With ωB97M-V/C-PCM//B3LYP-D4, we obtain for dimer opening by HF₂⁻ in water at the Si-Si bond of SiH-Si (silicon cluster model: Si9 cage from Si(100), H-terminated) (1 M etchant, 3 more waters treated explicitly, associative channel) (remark: this method missed its lab check; the change with temperature is unreliable) a log10 of the Eyring rate per bond in s⁻¹ (80 °C, 1 mol/L of etchant) of -0.2.
With r2SCAN+rVV10//rev-vdW-DF2, we obtain for Rh(211) with adsorbed cyclo-C(CHCH₃)CHCHCHCH (remark: the same calculation in rev-vdW-DF2 missed its lab check; the slab's lower magnetic state isn't used) an adsorption energy (negative if bound) of -4.17 eV and a formation energy (against CH4(g) and H2(g)) of 5.17 eV.
Calculations on the reaction NH2* + aniline → NHPh* + NH3 (surface group's replacement) on GaN(101̄0) with NH₂ on every surface Ga and H on every surface N, one per atom (0.99 nm² surface cell) with rev-vdW-DF2//r2SCAN+rVV10 (remark: not checked against measurements) yield an adsorption energy before reaction (negative if bound) of -0.62 eV, a reaction energy (from the separated reactants to the separated products) of -0.12 eV, a reaction energy (from the separated reactants to the separated products, at the best site found) of -0.24 eV, a reaction energy (from the separated reactants to the adsorbed products, before desorption) of -0.57 eV and a desorption energy of the gaseous product of 0.45 eV.
With B3LYP-D4/C-PCM with no outer waters, we obtain for [Ge(HO₂)₂(OH)₃]⁻(aq) (trigonal bipyramidal, singlet, ligand bound by 2 O, protonated at O ×2; ligand, in any protonation state: peroxide) a O-H bond length of the most positive H of 0.973 Å, a zero-point energy of 195.3 kJ/mol and a coordination number of Ge of 5.
With GGA-PBEsol, we obtain for the polar Pca2₁ phase of Hf₀.₅Zr₀.₅O₂ with 12.5 cat.% Nb and N on 6.25% of anion sites (zero stress, one Hf₁₄Zr₁₄Nb₄O₆₀N₄ SQS supercell, coherent switching path through the t-phase) (remark: the same calculation in r2SCAN+rVV10 missed its lab check; the tetragonal structure is distorted; real films switch at far lower fields) an intrinsic coercive field from the path's steepest slope (forward) of 12.6 MV/cm and an intrinsic coercive field from the path's steepest slope (backward) of 14.4 MV/cm.
With r2SCAN-D4//ωB97X-D3(BJ), we obtain for the gas-phase reaction Hf(CH3O)(MeCp)2(CH3) + Si(OH)(NH2)3 → Hf(OSi(NH2)3)(MeCp)2(CH3) + CH3OH (second reactant: a molecular model of a silanol on nitride; surface modeled: silicon nitride) (remark: not checked against measurements) a reaction enthalpy at 298 K of -24.4 kJ/mol.
With HSE06 on r2SCAN geometries, we obtain for an O atom (bonded to 3 In and 1 Zn; to 3 In without the defect; 2.91 Å from the defect) at an O vacancy (charge 0; the missing O was bonded to 1 In, 1 Ga and 1 Zn; nearest metals Zn at 2.2 Å, In at 2.2 Å, Ga at 2.6 Å, Zn at 3.2 Å and Zn at 3.3 Å) in amorphous InGaZnO4 of low density (5.53 g/cm³) (remark: such values missed their lab check; a learned potential made the glass; it may ionize in a larger cell) a quadrupole coupling C_Q of ¹⁷O of 3.80 MHz.
Calculations on gas-phase protolytic ligand exchange between TaF₅ and (CH₃)₂NNH₂ forming Ta(CH₃N(CH₃)NH)F₄ and HF with transition-state theory with Eckart tunneling on ωB97M-V//ωB97X-D3(BJ) (remark: this method missed its lab check on rates; the pair may be trapped as a complex) yield a log10 of the rate constant in cm³ molecule⁻¹ s⁻¹ (100 °C, high-pressure limit) of -15.7, a log10 of the rate constant in cm³ molecule⁻¹ s⁻¹ (200 °C, high-pressure limit) of -15.6, a log10 of the rate constant in cm³ molecule⁻¹ s⁻¹ (300 °C, high-pressure limit) of -15.5 and a log10 of the rate constant in cm³ molecule⁻¹ s⁻¹ (400 °C, high-pressure limit) of -15.4.
Calculations on amorphous In-Ga-Zn oxide (In:Ga:Zn = 1:1:4) (defect-free, quenched sample 1) with HSE06 ΔSCF on r2SCAN geometries (remark: such values missed their lab check; a learned potential made the glass) yield a change in the mean binding-energy difference O 1s less In 3d (relative to crystalline In2O3) of 0.09 eV, a change in the mean binding-energy difference O 1s less Ga 2p (relative to crystalline β-Ga2O3) of -0.17 eV and a change in the mean binding-energy difference O 1s less Zn 2p (relative to crystalline ZnO) of -0.35 eV.
With HSE, we obtain for wurtzite AlN alloyed with Li and Si at 12.5% and 25% of the cation sites, respectively (relaxed lattice parameters and positions (zero stress), one Al₃₀Si₁₂Li₆N₄₈ SQS, no configurational averaging) (remark: the same calculation in r2SCAN+rVV10 missed its lab check) an electromechanical coupling kt² of 7.1 %.
With rev-vdW-DF2, we obtain for CH3CHCHC(CH3)O adsorbed on Al-terminated RuAl(100) a shortest bond from adsorbate C to surface Al of 2.06 Å, a shortest bond from adsorbate O to surface Al of 1.83 Å, a longest C-C bond length within the adsorbate of 1.53 Å and a C-O bond length within the adsorbate of 1.33 Å.
Calculations on the reaction Si-O + H2O → Si-OH + H-O of one molecule with one Si-O bond in amorphous Hf₂Si₂O₅N₂ network (at one 1.64 Å bond selected for its low-energy transition state, attacked Si coordinated to 3 O and 1 N, leaving O to 1 Si and 2 Hf at 90° and 138° to that bond) with r2SCAN on r2SCAN+rVV10 geometries (remark: barely checked against measurements; a learned potential made the glass; other bonds change too; probably about 0.2 eV too low, to judge by coupled cluster on molecules; the search is unsure in glasses with a metal; the attacked bond doesn't fully break) yield a transition-state energy (relative to the free gas and the empty glass) of 0.06 eV.
Calculations on an Cu adatom at a close-packed step on Cu(100) with Sn at alternate step-edge sites with r2SCAN+rVV10 (remark: this method missed its lab check on metal adatoms; the added element's arrangement is assumed; one such structure, met by chance) yield an adsorption energy from the free atom, once it has entered or rearranged the surface of -3.923 eV.
Calculations on wz-GaN with a cation-site La concentration of 16.7% ((0001) layer biaxially strained by -2%, one Ga₄₀La₈N₄₈ quasirandom cell, no configurational averaging) with GGA-PBEsol (remark: the same calculation in r2SCAN+rVV10 missed its lab check) yield an optical permittivity perpendicular to c of 6.70 and an optical permittivity along c of 6.96.
With r²SCAN, we obtain for an O atom (bonded to 1 In, 2 Ga and 1 Zn; 3.95 Å from the defect) at interstitial H (charge -1; as a hydroxyl; nearest metals Zn at 2.4 Å, In at 2.7 Å, In at 2.8 Å, Ga at 2.8 Å and Ga at 3.0 Å) in amorphous oxide with a metal composition of In:Ga:Zn = 1:3:2 (remark: not checked against measurements; a learned potential made the glass; it may ionize in a larger cell; metals trap two of the electrons, and in HSE06 such forms are almost never as stable as charge +1; without the cell's charged background, about 0.2 eV higher per unit of positive charge; with the core hole its sign may differ) an initial-state O 1s binding-energy shift (relative to its element's mean in the defect-free film) of 0.03 eV and an initial-state O 1s binding-energy shift (relative to the same atom without the defect) of -0.04 eV.
Calculations on a free-standing (010) film of 6 cation layers cut from monoclinic (P21/c) Hf0.5Zr0.5O2 (Hf and Zr in alternate planes, with 2 H2O taken up on each face per 27 Å² cell) with r2SCAN+rVV10 (remark: not checked against measurements) yield a mean bond length in cation layer 1 (counted from the surface, mean of both faces) of 2.135 Å, a mean bond length in cation layer 2 (counted from the surface, mean of both faces) of 2.137 Å and a mean bond length in cation layer 3 (counted from the surface, mean of both faces) of 2.135 Å.